Compound; Space group; Functional; Calculated minimum direct band gap [eV]
C4H6AgN3O5; Pnma, No. 62; r2SCAN+rVV10; 2.74
Na2LaPuO6; P21/c; HSE06; 3.33